With LDA, we obtain for 2D GeS (monolayer, SnS prototype) (at +1% biaxial strain, in a form with the polar displacement turned along the zigzag axis, on the polar form's lattice) (remark: not checked against measurements) an energy relative to the polar form of 86.95 meV per 4-atom cell.
With PBEsol, we obtain for 2D SnTe (monolayer, SnS prototype) (-4% in-plane biaxial strain, no polar off-centering, same unit cell as the polar structure) (remark: not checked against measurements; it has no polar well) an energy relative to the polar form of 0.00 meV per 4-atom cell.
Calculations on an SnS-type monolayer of SnSe (at +2% strain along the armchair axis with the other axis held, in a form with no polar shift, on the polar form's lattice) with r2SCAN+rVV10 (remark: not checked against measurements) yield an energy relative to the polar form of 124.61 meV per 4-atom cell.
Calculations on 1L-SnS (SnS-type) (-2% in-plane biaxial strain, no polar off-centering, same unit cell as the polar structure) with r2SCAN+rVV10 (remark: not checked against measurements) yield an energy relative to the polar form of 77.72 meV per 4-atom cell.
Calculations on 2D GeSe (monolayer, SnS prototype) (at +4% biaxial strain, in a form with the polar displacement turned along the zigzag axis, on the polar form's lattice) with LDA (remark: not checked against measurements) yield an energy relative to the polar form of 44.51 meV per 4-atom cell.